Compound & Space group & Case & Method & Remark & Result \\
\hline
a-InGaZnO (In:Ga:Zn = 4:1:1) & - & O atom (bonded to 4 In; 3.92 Å from the defect) (the lower in coupling of 2 such) at two interstitial H from a split H2 (charge 0; as one H on metal and a hydroxyl; the metals nearest to either H are In at 1.8 Å, In at 2.6 Å, In at 2.6 Å, In at 2.6 Å and In at 2.7 Å) & LAK on r2SCAN geometries & such values missed their lab check; a learned potential made the glass & ¹⁷O NMR quadrupolar coupling parameter C_Q 2.42 MHz \\
amorphous In-Ga-Zn oxide (In:Ga:Zn = 1:1:2) & - & In atom (bonded to 5 O; 3.51 Å from the defect) at interstitial H (charge +1; as a hydroxyl; nearest metals Zn at 2.3 Å, Zn at 2.4 Å, Ga at 2.8 Å, Zn at 3.1 Å and Ga at 3.2 Å) & r2SCAN meta-GGA & such values missed their lab check, which had only other elements; a learned potential made the glass & ¹¹⁵In quadrupole coupling C_Q (eQV_zz/h) 107 MHz; electric-field-gradient (EFG) asymmetry η 0.65 \\
Si(001)-(2×1) surface terminated with hydrogen except at the reaction site & - & band of the antisymmetric C-H stretch of CH3 bonded to Si (2 modes per cell) at the reacting site after the step SiH3CH3(g) → SiH3* + CH3* (at the two atoms of one dimer (bare Si and bare Si)), cell covering 2.4 square nanometres & rev-vdW-DF2 & the product may have lower forms & intensity-weighted mean harmonic frequency 3016 cm^-1 \\
gaseous YH(NMe2) & - & name: (dimethylamido)hydridoyttrium & ωB97M-V//ωB97X-D3(BJ) & not checked against measurements & IE_ad 5.51 eV \\
Zn$_2$SnO$_4$ (P$_{4122}$) doped with 3.1×10^21 cm^-3 Ce on Zn sites (12.5% substitution) & - & periodic neutral impurity centers, 4 O in the first coordination shell, pristine r2SCAN lattice vectors, non-SOC calculation & TASK on r2SCAN geometries & not checked against measurements & magnetic moment per dopant atom 1.04 Bohr magnetons; magnetic moment of the cerium atom 0.96 Bohr magnetons; magnetic moment on the ligands of Ce -0.04 Bohr magnetons \\
MgZnO$_2$:In (space group Pmc2₁) with In substituting 12.5% of Mg, [In_Mg] = 2.6×10²¹ cm⁻³ & - & ordered alloy, neutral dopants in a periodic supercell, undoped r2SCAN lattice parameters, without SOC & r2SCAN meta-GGA & the same calculation in HSE06 missed its lab check & optical effective mass along a of the undoped host in the rigid-band approximation at the same electron concentration 0.591 m₀; rigid-band optical effective mass of the undoped host along the b axis at the same electron density 0.612 m₀; conductivity effective mass along c (pristine host, rigid-band model, same electron density) 0.599 m₀ \\
amorphous In-Ga-Zn oxide (In:Ga:Zn = 3:2:1) & - & O atom (bonded to 2 In and 1 Ga; 2.79 Å from the defect) at an O vacancy holding two H (charge +2; as one H on metal and a hydroxyl; the missing O was bonded to 1 In, 1 Ga and 1 Zn; nearest metals Zn at 1.9 Å, Ga at 1.9 Å, In at 2.3 Å, Ga at 3.3 Å and In at 3.7 Å) & r2SCAN meta-GGA & not checked against measurements; a learned potential made the glass; without the cell's charged background, about 0.2 eV higher per unit of positive charge; with the core hole its sign may differ & initial-state ΔBE(O 1s) vs. the O mean in the defect-free film 0.05 eV; change in the atom's initial-state O 1s binding energy on introducing the defect 0.08 eV \\
non-crystalline Ga-Zn oxide of metal composition Ga:Zn = 1:5 & - & O atom (bonded to 1 Ga and 2 Zn; 2.75 Å from the defect) at an O vacancy holding one H (charge -1; as H on metal; the missing O was bonded to 4 Zn; nearest metals Zn at 1.6 Å, Zn at 1.7 Å, Zn at 1.7 Å, Zn at 2.2 Å and Zn at 3.5 Å) & HSE06 on r2SCAN geometries & such values missed their lab check; a learned potential made the glass; metals trap two of the electrons, and in HSE06 such forms are almost never as stable as charge +1; the sign means little, as η is near 1 & ¹⁷O NMR quadrupolar coupling parameter C_Q -5.06 MHz \\
CF$_3$C(O)CC(CF$_3$)O on Al/Cu-terminated η2-CuAl(001) (axis setting b < c < a) & - & - & rev-vdW-DF2 & - & minimum adsorbate–surface O–Al distance 1.80 Å; minimum adsorbate–surface C–Al distance 2.10 Å; longest O-C bond length in the adsorbate 1.32 Å; length of the longest C-C bond within the adsorbed species 1.54 Å; longest C-F bond length in the adsorbate 1.37 Å \\
lone Co adatom on a coherently strained 2 ML Co overlayer on Rh(111) & - & - & r2SCAN+rVV10 & not checked against measurements; a lower route may have been missed; it's partly embedded in the top layer; the added element's arrangement is assumed & lowest hopping diffusion barrier 0.295 eV; surface exchange barrier 0.274 eV \\
indium antimonide (InSb) & - & beryllium dopant on an indium site, under the most favourable growth conditions for the dopant, Δμ_Be = 0 eV and Δμ_In = -0.41 eV relative to the elemental phases & r2SCAN+rVV10 with HSE06 band edges & an unsure finite-size correction; not checked against measurements & energy of formation for net charge -1 with the electron chemical potential at the VBM 0.72 eV; midgap formation energy 0.54 eV \\
diniobium nitride (Nb$_2$N) & P$\bar{3}$1m, no. 162 & scandium dopant on a niobium site & r2SCAN meta-GGA & not checked against measurements & dissolution energy of Sc with elemental bulk Sc and Nb as reference states -0.74 eV \\